{"formula": "TiN(100) (clean surface)", "case": "reaction C4H10N* → C4H9N + H* at a full inhibitor layer of butylamine (bound by BuNH2 → C4H10N* + ½ H2; 5.6 per nm²), in-plane cell area 1.78 nm²", "xc": "transition-state theory on optB88-vdW//r²SCAN+rVV10", "remark": "r2SCAN+rVV10 missed its lab check on layers' densities and losses", "Arrhenius activation energy of the forward reaction (250 °C) [eV]": 1.00, "log10 of the rate constant of the forward reaction in s⁻¹ (250 °C)": 3.0, "log10 of the reverse rate constant in s⁻¹ (250 °C)": 12.3, "Arrhenius activation energy of desorption of the gaseous product (250 °C) [eV]": 1.27, "log10 of the rate constant of desorption of the gaseous product in s⁻¹ (250 °C)": 6.2}
{"formula": "bare C54-TiSi2(001)", "case": "reaction C3H9Si* → CH3* + C2H6Si* at a full inhibitor layer of (dimethylamino)trimethylsilane (bound by SiMe3(NMe2) → SiC3H9* + C2H6N*; 1.3 per nm²), 1.57 nm² cell", "xc": "transition-state theory on rev-vdW-DF2//r²SCAN+rVV10", "remark": "r2SCAN+rVV10 missed its lab check on layers' densities and losses; the slab has a lower form; with estimated vibrations", "Arrhenius activation energy of the forward reaction (250 °C) [eV]": 0.95, "log10 of the rate constant of the forward reaction in s⁻¹ (250 °C)": 4.4, "log10 of the forward rate per site in s⁻¹, ignoring the reverse reaction (250 °C)": 4.4}
{"formula": "O-precovered W(110) (θ = 0.5 ML, threefold hollows, 2×1 structure)", "case": "reaction C3H9Si* → CH3* + C2H6Si* at a full inhibitor layer of (dimethylamino)trimethylsilane (bound by SiMe3(NMe2) → SiC3H9* + C2H6N*; 1.2 per nm²), in-plane cell area 1.70 nm²", "xc": "transition-state theory on optB88-vdW//r²SCAN+rVV10", "remark": "r2SCAN+rVV10 missed its lab check on layers' densities and losses; with estimated vibrations", "Arrhenius activation energy of the forward reaction (250 °C) [eV]": 1.85, "log10 of the rate constant of the forward reaction in s⁻¹ (250 °C)": -4.9, "log10 of the forward rate per site in s⁻¹, ignoring the reverse reaction (250 °C)": -4.9}
{"formula": "Ru(0001) (clean surface)", "case": "reaction C8H17S* → C8H16 + SH* at a full inhibitor layer of 1-octanethiol (bound by OctSH → C8H17S* + ½ H2; 5.7 per nm²), in-plane cell area 1.57 nm²", "xc": "transition-state theory on optB88-vdW//r²SCAN+rVV10", "remark": "r2SCAN+rVV10 missed its lab check on layers' densities and losses; with estimated vibrations", "Arrhenius activation energy of the forward reaction (250 °C) [eV]": 1.47, "log10 of the rate constant of the forward reaction in s⁻¹ (250 °C)": -0.9, "log10 of the reverse rate constant in s⁻¹ (250 °C)": 9.7, "Arrhenius activation energy of desorption of the gaseous product (250 °C) [eV]": 1.49, "log10 of the rate constant of desorption of the gaseous product in s⁻¹ (250 °C)": 3.9}
{"formula": "amorphous Al2O3 with 7.2 OH per 100 Å² of surface", "case": "reaction C7H18NO3Si* + H* → C7H19NO3Si at a full inhibitor layer of (3-aminopropyl)triethoxysilane (bound by APTES + H* → SiC7H18NO2* + C2H6O; 0.9 per nm²), in-plane cell area 1.11 nm²", "xc": "transition-state theory on HSE06-D3(BJ)//r²SCAN+rVV10", "remark": "r2SCAN+rVV10 missed its lab check on layers' densities and losses; one patch of a glass that a learned potential made; the slab has a lower form", "Arrhenius activation energy of the forward reaction (250 °C) [eV]": 0.73, "log10 of the rate constant of the forward reaction in s⁻¹ (250 °C)": 6.1, "log10 of the reverse rate constant in s⁻¹ (250 °C)": 11.4, "Arrhenius activation energy of desorption of the gaseous product (250 °C) [eV]": 1.96, "log10 of the rate constant of desorption of the gaseous product in s⁻¹ (250 °C)": 0.8}
{"formula": "amorphous HfO2 with 6.7 OH per 100 Å² of surface", "case": "reaction OctPO3H2* → OctPO3H2 at a full inhibitor layer of octylphosphonic acid (bound by OctPO3H2 + OH* → PC8H17O3* + H* + H2O; 5.0 per nm²), in-plane cell area 1.19 nm²", "xc": "transition-state theory on HSE06-D3(BJ)//r²SCAN+rVV10", "remark": "r2SCAN+rVV10 missed its lab check on layers' densities and losses; from a constrained structure, not a true saddle; one patch of a glass that a learned potential made; with estimated vibrations", "Arrhenius activation energy of the forward reaction (250 °C) [eV]": 0.53, "log10 of the rate constant of the forward reaction in s⁻¹ (250 °C)": 8.4}
{"formula": "Mo(110) (clean surface)", "case": "reaction 2 SiC4H11O3* → Si2C4H13O6* + C4H9* at a full inhibitor layer of butyltrihydroxysilane (bound by Si(nBu)(OH)3 → SiC4H11O3* + ½ H2; 5.2 per nm²), in-plane cell area 1.54 nm²", "xc": "transition-state theory on r²SCAN+rVV10", "remark": "this method missed its lab check on layers' densities and losses; from a constrained structure, not a true saddle; with estimated vibrations", "Arrhenius activation energy of the forward reaction (250 °C) [eV]": 2.63, "log10 of the prefactor of the forward reaction in s⁻¹ (250 °C)": 13.5, "log10 of the rate constant of the forward reaction in s⁻¹ (250 °C)": -11.9, "log10 of the forward rate per site in s⁻¹, ignoring the reverse reaction (250 °C)": -11.9}
{"formula": "wurtzite-type CoO(0001) surface with a bridging OH coverage of 5.7 nm⁻² (model of the native oxide of Co)", "case": "reaction C4H9O3P* + H* → C4H10 + O3P* at a full inhibitor layer of butylphosphonic acid (bound by BuPO3H2 → PC4H10O3* + H*; 2.8 per nm²), in-plane cell area 1.40 nm²", "xc": "transition-state theory on r²SCAN+rVV10", "remark": "this method missed its lab check on layers' densities and losses; other bonds change too", "Arrhenius activation energy of the forward reaction (250 °C) [eV]": 2.76, "log10 of the prefactor of the forward reaction in s⁻¹ (250 °C)": 13.9, "log10 of the rate constant of the forward reaction in s⁻¹ (250 °C)": -12.7}
{"formula": "Cu(111) (clean surface)", "case": "reaction C3H7O* → C3H6O + H* at a full inhibitor layer of isopropanol (bound by iPrOH → C3H7O* + ½ H2; 3.4 per nm²), in-plane cell area 1.48 nm²", "xc": "transition-state theory on r²SCAN+rVV10", "remark": "this method missed its lab check on layers' densities and losses", "Arrhenius activation energy of the forward reaction (250 °C) [eV]": 1.02, "log10 of the prefactor of the forward reaction in s⁻¹ (250 °C)": 13.8, "log10 of the rate constant of the forward reaction in s⁻¹ (250 °C)": 4.0, "log10 of the reverse rate constant in s⁻¹ (250 °C)": 5.7, "Arrhenius activation energy of desorption of the gaseous product (250 °C) [eV]": 0.45, "log10 of the prefactor of desorption of the gaseous product in s⁻¹ (250 °C)": 15.6}